1. monoclinic Li3NpS4 (P2/c): DFT (r2SCAN) bulk modulus B_0 41 GPa
2. orthorhombic Ca6Au5Bi (Cmmm): DFT (r2SCAN) mean atomic volume 25 Å3/atom
3. C8H3Cl3N2O2 (P-1): r2SCAN+rVV10 E_hull 217 meV/atom, cohesive energy E_c 5.13 eV per atom, density ρ 1.91 g/cc
4. orthorhombic RuRh5Ga6 (Immm): DFT (r2SCAN) small-sphere absorption in water over the 400–700 nm range 14 μm²/μm³, small-sphere absorption in water over the 700–1350 nm range 6.4 μm²/μm³
5. orthorhombic CaCu5P2 (Immm): DFT (r2SCAN) average Bader charge of Ca 1.41 e, average Bader charge of Cu 0.07 e, average Bader charge of P -0.89 e
6. C14H13NO4S (P21): r2SCAN+rVV10 average Bader volume of C 10.3 Å³, average Bader volume of H 5.6 Å³, average Bader volume of O 18.1 Å³, average Bader volume of N 12.8 Å³, average Bader volume of S 5.6 Å³
7. monoclinic Rh2ZnAl8 (C2/m): DFT (r2SCAN) mean atomic volume 15 Å3/atom
8. monoclinic RbGdSiSe4 (P2_1): r2SCAN+rVV10 unsigned quadrupole coupling constant (QCC) of Gd 219 MHz, highest ν_NQR(Gd) 119 MHz, EFG V_zz (Si) -0.82 ×10²¹ V/m², η_Q(Si) 0.64